DFT results

Task: estimate the revPBE result for the (110) face of L10 ZnPt (6.1 Å thin film).
Answer: vacuum work function 4.57 eV